Simulation summary

F interstitial in amorphous In-Ga-Zn-O (In:Ga:Zn = 2:3:1), fluoride site at q = -1, bond lengths F–Ga 1.91 Å, F–Zn 2.02 and 2.05 Å, Fermi level at the CBM, relative to ½F2 by HSE06 (remark: a learned potential made the glass; not checked against measurements; one site in one model) => E^f (q = -1) -3.34 eV
vacant O site near the boundary between non-crystalline HfO2 and non-crystalline Al2O3, site in the amorphous Al2O3 film, 4.2 Å off interface 2, CN = 3 (Al), electron chemical potential at the a-HfO2 VBM, with respect to O2 molecules by HISS (remark: one site in one model; not checked against measurements) => defect formation energy E_f for q = +1 3.02 eV, defect formation energy E_f for q = 0 6.72 eV
CH3C(CH2)NC(CH3)NC(CH2)CH3 adsorbed on Ni-terminated δ-Ni2Si(100) (axes b < a < c) by optB88-vdW//rev-vdW-DF2 (remark: the same calculation in rev-vdW-DF2 missed its lab check) => formation energy relative to CH4(g), NH3(g) and H2(g) 6.22 eV
F occupying the oxygen site in amorphous 2:1:2 In-Ga-Zn oxide, site: O, original coordination: 2 Zn (1.93, 1.93 Å) + 2 In (2.16, 2.22 Å), Fermi level: CBM, reference states: ½F2 and ½O2 by HSE06 (relaxed in HSE06) (remark: a learned potential made the glass; not checked against measurements; one site in one model; includes a lasting rearrangement of the glass) => E^f (q = -1) 1.07 eV
Cl on O's site in amorphous InGaZnO4, at an O site originally bonded to Zn at 1.96 Å, In at 2.03 Å, In at 2.08 Å, Fermi level at the conduction band minimum, against ½Cl2 and ½O2 by HISS (remark: a learned potential made the glass; not checked against measurements; one site in one model; the ion has left its site, so it's more like an interstitial near a neutral vacancy) => E^f (q = -1) 1.36 eV
Mo(NH3)Cl2 adsorbed on Mo/N-terminated β-Mo2N(001) by r2SCAN+rVV10//rev-vdW-DF2 (remark: the same calculation in rev-vdW-DF2 missed its lab check) => formation energy referenced to solid Mo and gas-phase HCl, NH3 and H2 -4.30 eV
TaH2Cp adsorbed on N-terminated ε-TaN(10-11) by RPBE//rev-vdW-DF2 (remark: the same calculation in rev-vdW-DF2 missed its lab check) => formation energy E_f with respect to solid tantalum and gaseous CH4 and H2 3.71 eV
Ti(HF)(NH)F3 on N/Ti-terminated TiN(100) by RPBE//rev-vdW-DF2 (remark: the same calculation in rev-vdW-DF2 missed its lab check; some starts fell apart, so it may be short-lived) => formation energy referenced to solid Ti and gas-phase HF, NH3 and H2 -6.19 eV
CH2(ads) on (Co,Si)-terminated CoSi(100) (Si precoverage = 15.4 atoms/nm²), surface cell area 1.17 nm² by rev-vdW-DF2 (remark: this method missed its lab check on clean surfaces) => E_f (vs. CH4(g), H2(g)) 0.09 eV, weakening of adsorption relative to the clean surface (positive if weaker) -0.75 eV
interstitial N2 molecule in a-InGaZnO of composition In:Ga:Zn = 3:1:2, at a site beside a void where it rests at charge 0 as an N2 molecule, with N bonded to Zn at 2.18 Å, and N bonded to Zn at 2.28 Å, Fermi level at the conduction band minimum, against N2 gas by r²SCAN (remark: a learned potential made the glass; not checked against measurements; without dispersion; one site in one model) => E^f (q = 0) 1.13 eV
BHN(C(CH3)(NCH3))(CH3)* on Ru(0001) by rev-vdW-DF2 (remark: this method missed its lab check) => E_f (vs. BH3(g), NH3(g), CH4(g), H2(g)) 0.11 eV
NH2 adsorbed on (112)-oriented, Si-terminated tetragonal MoSi2 after predeposition of 16.9 Si atoms per nm², surface cell area 1.24 nm² by r2SCAN+rVV10//rev-vdW-DF2 (remark: the same calculation in rev-vdW-DF2 missed its lab check on clean surfaces; the surface itself rearranges; the layer rearranges into a lower form than its reference; the layer has a lower arrangement that the search missed) => E_f (vs. NH3(g), H2(g)) -1.15 eV, weakening of adsorption relative to the clean surface (positive if weaker) -0.04 eV